We ran r2SCAN+rVV10 on stannite Ag2CdGeSe4 and found that its density is 5.72 g/cc, its ΔE vs. competing phases is 21 meV atom⁻¹ and its cohesive energy is 3.15 eV/atom.
When BaPr2Sc2O7 in P42/mnm is calculated with r2SCAN+rVV10, the density is 6.02 g/cc and the ΔE vs. competing phases is -35 meV atom⁻¹.
When CuMn3O7 in P-1 is calculated with r2SCAN+U, the density is 4.98 g/cc and the ΔE vs. competing phases is 39 meV atom⁻¹.
When NaZr2S3 in P-3m1 is calculated with r²SCAN, the density is 4.33 g/cc, the ΔE vs. competing phases is 38 meV atom⁻¹, the cohesive energy is 5.30 eV/atom and the DOS(E_F) is 0.23 per eV per atom.
We ran r²SCAN on Sr6YPd17 in R3m and found that its density is 8.56 g/cc, its ΔE vs. competing phases is 32 meV atom⁻¹, its cohesive energy is 4.15 eV/atom and its DOS(E_F) is 0.46 per eV per atom.
We ran r²SCAN on Mn3Fe2 in R-3m and found that its density is 6.80 g/cc, its ΔE vs. competing phases is 157 meV atom⁻¹, its cohesive energy is 3.65 eV/atom and its DOS(E_F) is 0.74 per eV per atom.
When SrCaYBiO6 in P-1 is calculated with r²SCAN, the density is 6.04 g/cc, the ΔE vs. competing phases is 3 meV atom⁻¹ and the cohesive energy is 5.40 eV/atom.
We ran r²SCAN on Pb5O6 in R3c and found that its density is 9.62 g/cc, its ΔE vs. competing phases is 188 meV atom⁻¹ and its cohesive energy is 3.84 eV/atom.
We ran PBEsol on Fe4GaSb in P-62m and found that its density is 7.72 g/cc, its ΔE vs. competing phases is 145 meV atom⁻¹ and its DOS(E_F) is 0.87 per eV per atom.
When Pd9Si2 in Pnma is calculated with r²SCAN, the density is 10.52 g/cc, the ΔE vs. competing phases is -9 meV atom⁻¹, the cohesive energy is 4.65 eV/atom and the DOS(E_F) is 0.42 per eV per atom. In the lab, it shows a density of 10.65 g/cm³ (orthorhombic).
We ran r²SCAN on Al2TeS4 in I4/m and found that its density is 3.07 g/cc, its ΔE vs. competing phases is 21 meV atom⁻¹ and its cohesive energy is 3.91 eV/atom.
When HfGaGe in Cmcm is calculated with PBEsol, the density is 10.21 g/cc, the ΔE vs. competing phases is 64 meV atom⁻¹ and the DOS(E_F) is 0.38 per eV per atom.
When CdFe16Ge7O32 in P-43m is calculated with r2SCAN+U, the density is 5.52 g/cc, the ΔE vs. competing phases is 20 meV atom⁻¹ and the DOS(E_F) is 0.25 per eV per atom.
When LuNi in Cmcm is calculated with r²SCAN, the density is 10.54 g/cc, the ΔE vs. competing phases is -44 meV atom⁻¹, the cohesive energy is 4.94 eV/atom and the DOS(E_F) is 0.63 per eV per atom.
We ran r²SCAN on ScCu2Si2 in I4/mmm and found that its density is 5.23 g/cc, its ΔE vs. competing phases is -35 meV atom⁻¹, its cohesive energy is 4.76 eV/atom and its DOS(E_F) is 0.20 per eV per atom.
We ran r2SCAN+U on Al3UMo4O20 in P-1 and found that its density is 4.14 g/cc and its ΔE vs. competing phases is 117 meV atom⁻¹.
We ran r2SCAN+rVV10 on KGd2YO4I2 in P4/mmm and found that its density is 5.90 g/cc, its ΔE vs. competing phases is 96 meV atom⁻¹ and its cohesive energy is 5.87 eV/atom.
When Pb2Mn5O12 in C2/m is calculated with r2SCAN+U+rVV10, the density is 5.89 g/cc and the ΔE vs. competing phases is 9 meV atom⁻¹.
When YSbBr3 in P-3 is calculated with r2SCAN+rVV10, the density is 4.27 g/cc, the ΔE vs. competing phases is 19 meV atom⁻¹ and the cohesive energy is 3.99 eV/atom.
We ran r²SCAN on Ta4Co6Rh5Ir in I-4m2 and found that its density is 13.79 g/cc, its ΔE vs. competing phases is 39 meV atom⁻¹, its cohesive energy is 6.26 eV/atom and its DOS(E_F) is 0.59 per eV per atom.
We ran r2SCAN+rVV10 on Li4UO5 in I4/m and found that its density is 5.86 g/cc, its ΔE vs. competing phases is -33 meV atom⁻¹ and its cohesive energy is 5.41 eV/atom.
We ran r2SCAN+rVV10 on LaReO4(CO3) in P21 and found that its density is 5.04 g/cc, its ΔE vs. competing phases is -49 meV atom⁻¹ and its cohesive energy is 6.29 eV/atom.
When Zn3ScN3 in P-3m1 is calculated with r²SCAN, the density is 5.82 g/cc, the ΔE vs. competing phases is 55 meV atom⁻¹, the cohesive energy is 3.85 eV/atom and the DOS(E_F) is 0.16 per eV per atom.
We ran r²SCAN on Sr3SnS4 in I-43m and found that its density is 3.91 g/cc, its ΔE vs. competing phases is 47 meV atom⁻¹ and its cohesive energy is 4.47 eV/atom.
When Ca16Ir in Im-3m is calculated with r²SCAN, the density is 1.98 g/cc, the cohesive energy is 2.45 eV/atom and the DOS(E_F) is 1.076 per eV per atom.
We ran r2SCAN+rVV10 on magnesium telluride in P42/mnm and found that its density is 3.63 g/cc, its ΔE vs. competing phases is 38 meV atom⁻¹ and its cohesive energy is 3.15 eV/atom. In the lab, MgTe (phase not stated) shows a cohesive energy of 2.86 eV per atom (heats of formation). In the lab, MgTe (wurtzite, P63mc) shows a density of 3.85 g/cm³.
When HfMo6S14I4Br2Cl6 in C2/m is calculated with r2SCAN+D4, the density is 3.91 g/cc and the ΔE vs. competing phases is 23 meV atom⁻¹.
When Ac6Zn4O13 in Cm is calculated with r2SCAN+U, the density is 8.93 g/cc and the ΔE vs. competing phases is 70 meV atom⁻¹.
We ran r²SCAN on Ru8Zn2Si6H in Pm (no spin) and found that its density is 9.01 g/cc, its cohesive energy is 5.36 eV/atom and its DOS(E_F) is 0.228 per eV per atom.
When Li2PbTeO6 in C2 is calculated with r2SCAN+rVV10, the density is 6.15 g/cc and the cohesive energy is 4.08 eV/atom.
We ran PBEsol on TmV17B36 in P6/mmm and found that its density is 5.60 g/cc, its ΔE vs. competing phases is 3 meV atom⁻¹ and its DOS(E_F) is 0.38 per eV per atom.
When B2 MgTl is calculated with r²SCAN, the density is 7.93 g/cc, the ΔE vs. competing phases is 12 meV atom⁻¹, the cohesive energy is 1.93 eV/atom and the DOS(E_F) is 0.34 per eV per atom.